First-principles data

When hexagonal NiCo(11-20) (P-6m2) (thickness t = 3.7 Å) is calculated with GGA-PBEsol, the mean distance to the closest neighbouring atom is 2.322 angstrom, the film thickness measured between the outermost atomic centers is 2.323 angstrom and the minimum nearest-neighbour distance is 2.248 angstrom.
We ran r²SCAN on tetragonal ScYN2(001) (I41/amd) (thickness t = 13.9 Å) and found that its calculated electronic band gap is 0.5 eV.